DFT results

AuScS2 (space group R-3m) was studied in r2SCANh, where its net moment equals 0.0 μB per atom.
Within r²SCAN, monoclinic Ca5ZnO6 (space group C2/m) is found to have a net moment of 0.0 μB per atom.
Within HSE06, MgZrMo3O12 (space group Pna21) is found to have a net moment of 0.0 μB per atom.
Within HSE06, monoclinic MgZn2Te3 (space group Cc) is found to have a net moment of 0.0 μB per atom.
rhombohedral scandium chromite (space group R3c) was studied in r²SCAN, where its net moment equals 0.0 μB per atom.
Within HSE06, triclinic potassium tetrasilicate (space group P-1) is found to have a net moment of 0.0 μB per atom.
Within r²SCAN, tetragonal Sr23Ca8MoO32 (space group P4/mmm) is found to have a net moment of 0.0 μB per atom.
Within r2SCAN+rVV10, tetragonal Nb2MoO6 (space group P4_2/mnm) is found to have a net moment of 0.0 μB per atom.
Within PBEsol, Zr5O2 (space group C2/c) is found to have a net moment of 0.0 μB per atom.
monoclinic Ho2IrGa3 (space group Cm) was studied in r²SCAN (remark: 4f moments left out), where its net moment equals 0.0 μB per atom.
tetragonal Cu2BeGeTe4 (space group I-4) was studied in HSE06+D3, where its net moment equals 0.0 μB per atom.
Within r²SCAN, tetragonal Ag3Cd (space group P4/mmm) is found to have a net moment of 0.0 μB per atom.
K2TiO3 (space group Pnma) was studied in r2SCAN+rVV10, where its net moment equals 0.0 μB per atom.
Within r²SCAN, tetragonal NaAlTe2 (space group I-42d) is found to have a net moment of 0.0 μB per atom.
Within r2SCAN+rVV10, rhombohedral AgSb15Si16Te48 (space group R3) is found to have a net moment of 0.0 μB per atom.
trigonal platinum dibismuthide (space group P31m) was studied in r2SCAN+rVV10, where its net moment equals 0.0 μB per atom.